formula  system  functional  remark  result
free-standing HfO$_2$ slab (parent phase: polar orthorhombic Pca21, orientation: (101), cation layers: 8)  polar axis c, with 3 HF taken up on each face per 36 Å² cell  PBEsol on r²SCAN+rVV10 geometries  not checked against measurements; includes the effect of the field from its faces' net charge; the bare film is only metastable; it may have no barrier to the lower form; only metastable  energy of adsorption on the initially bare film, per HF (negative when energetically favoured) -1.931 eV
antipolar Pbca Hf$_{0.5}$Zr$_{0.5}$O$_2$ (100) slab in vacuum (6 cation layers)  indexed on a 10.0 × 5.2 × 5.1 Å cell, Hf and Zr in alternate planes, with 1 × (O replaced by NH) on each face per 27 Å² cell  LDA on r²SCAN+rVV10 geometries  not checked against measurements; the bare film is only metastable  surface functionalization energy per O replaced by NH (from the bare film, reactant NH$_3$, byproduct H$_2$O, negative if downhill) 1.383 eV